Task: estimate the HSE03 result for B2NP(11-20) surface (R3m) (5.8 Å film) (remark: doubtful: the cells may differ in a second way, such as a distortion that only some of them made, so their differences needn't come from the stated change).
Answer: calculated minimum vertical band gap 1.821 eV

Task: estimate the DFT (r2SCAN) result for a Si atom occupying an Al lattice site (Si_Al) in AlSr3As3 (Cmce) (1 in 4).
Answer: calculated largest energy gap near the Fermi level 1.123 eV and calculated energy gap between occupied and unoccupied states 0.000 eV